Calculated properties

PbGeS2 [P4/mmm, #123]
functional: HSE06
remark: doubtful: it includes the strain energy of another functional's geometry
enthalpy of formation: -0.24 eV atom⁻¹

Hf5SnSi2 [I4/mcm]
functional: PBEsol
enthalpy of formation: -0.69 eV atom⁻¹

Ni5PdCo3Fe3 [Pmm2, #25]
functional: SOGGA
remark: doubtful: it includes the strain energy of another functional's geometry
enthalpy of formation: -0.03 eV atom⁻¹

VTi3CN [Amm2, #38]
functional: PBEsol
enthalpy of formation: -1.05 eV atom⁻¹

Sc2Ru4GaIn [P4/mmm]
functional: vdW-DF2
enthalpy of formation: -0.32 eV atom⁻¹

GaHf2C [R3m, #160]
functional: PET-OMAD-S (machine-learned potential)
enthalpy of formation: -0.79 eV atom⁻¹

InPd2La2 [P4/mbm, #127]
functional: HSE06
remark: doubtful: it includes the strain energy of another functional's geometry
enthalpy of formation: -1.00 eV atom⁻¹

CoAg4 [Ibam, #72]
functional: r2SCAN-L
remark: doubtful: it includes the strain energy of another functional's geometry
enthalpy of formation: 0.27 eV atom⁻¹

Ag2CuAu2 [I4mm]
functional: r2SCAN
enthalpy of formation: -0.01 eV atom⁻¹

Sn2ZnMgO6 [R3, #146]
functional: MACE-MPA-0 (machine-learned potential)
enthalpy of formation: -1.96 eV atom⁻¹

RuTa7 [Im-3m, #229]
functional: HSE06
enthalpy of formation: -0.15 eV atom⁻¹

TaSeS [R3m, #160], ordered R3m structure with 15% unlike-atom pairs
functional: LDA
remark: doubtful: it includes the strain energy of another functional's geometry
enthalpy of formation: -1.03 eV atom⁻¹

Sn3AuPd12 [P4/mmm, #123]
functional: PBEsol
enthalpy of formation: -0.41 eV atom⁻¹

Ga2B2N3As [Imm2, #44]
functional: r2SCAN
remark: doubtful: it includes the strain energy of another functional's geometry
enthalpy of formation: -0.06 eV atom⁻¹

Au2Pd [Cmcm, #63]
functional: r2SCAN
enthalpy of formation: -0.10 eV atom⁻¹

Ni2In-type NiMnSi
functional: r2SCAN-L
remark: doubtful: it includes the strain energy of another functional's geometry
enthalpy of formation: -0.38 eV atom⁻¹

diplatinum silicide [P63/mmc, #194]
functional: LAK
remark: doubtful: it includes the strain energy of another functional's geometry
enthalpy of formation: -0.38 eV atom⁻¹
experiment: Pt2Si (I4/mmm): formation enthalpy -213 kJ/mol, or -0.737 eV/atom (298 K)

CaLaGa4 [F-43m]
functional: PBEsol+D3(BJ)
remark: doubtful: it includes the strain energy of another functional's geometry
enthalpy of formation: -0.59 eV atom⁻¹

LiYO2 [P63/mmc, #194]
functional: HSE06
enthalpy of formation: -3.01 eV atom⁻¹

Ga2AsBi [I-42d, #122]
functional: SCAN
enthalpy of formation: -0.15 eV atom⁻¹

CuEuTeF [P4/nmm, #129]
functional: SevenNet-l3i5 (machine-learned potential)
enthalpy of formation: -1.88 eV atom⁻¹

AlAuS2 [P42/m, #84]
functional: HSE06
enthalpy of formation: -0.80 eV atom⁻¹

Ni3FeBa2P8 [P-4m2, #115]
functional: SevenNet-l3i5 (machine-learned potential)
enthalpy of formation: -0.70 eV atom⁻¹

NbLi3SeTe3 [R3m, #160]
functional: MACE-MPA-0+D3(BJ) (machine-learned potential)
enthalpy of formation: -0.68 eV atom⁻¹